Computed values

With r2SCAN, we obtain for trigonal Tb₂Cu₃Cr₃Te₆ (P-3m1, trigonal) (remark: 4f moments left out; the magnetic order is undecided) a maximum atomic magnetic moment μ_max of 3.66 Bohr magnetons, a magnetization of 0.15 T, a magnitude of the spin polarisation of the Fermi-level density of states of 11 % and an energy of the lowest non-ferromagnetic order relative to the ferromagnetic state of -367 meV per magnetic atom.